Calculated properties

| crystal | symmetry | case | method | remark | result |
|---|---|---|---|---|---|
| bilayer of GaSe-type GaInS2 (S-Ga-In-S from the bottom) on SnSe2 in AbC CbbC stacking | - | site letters run upward, cations lowercase and anions uppercase, layers constrained to equal in-plane lattice constants | rev-vdW-DF2 | not checked against measurements | electrostatic potential step (vacuum above minus below) -194.6 mV |
| polar orthorhombic HfO2 | Pca2_1 | C–N complex (C_O–N_O), ground-state configuration in each charge state | HSE06 | its two charges lie on unlike sites or axes; not checked against measurements | transition level above valence band (+3/+1) 2.90 eV; pressure coefficient of the transition level's height above the valence band (+3/+1) -7 meV/GPa; pressure coefficient of the transition level's depth below the conduction band (+3/+1) 16 meV/GPa |